formula  system  theory  net adsorbate charge (Bader partitioning of the electron density) [e]  adsorption-induced work function shift Δφ [eV]  ω$_{max}$ of the adsorbate (harmonic) [1/cm]
incoming O atom adsorbed on Mo(110) with 2.7 CH$_{2}$CHCH$_{2}$ per nm² already on the surface  in-plane cell area 1.12 nm²  rev-vdW-DF2  -1.10  0.02  484